We ran SevenNet-0+D3(BJ) (machine-learned potential) on TaCl3Br in C2/m, monoclinic and found that its lowest q = 0 optical phonon frequency ν_opt (minus sign if imaginary) is 33.69 1/cm.

When TaNb5C3N3 in P3m1, trigonal is calculated with PET-OMat-S (machine-learned potential), the lowest q = 0 optical phonon frequency ν_opt (minus sign if imaginary) is 71.52 1/cm.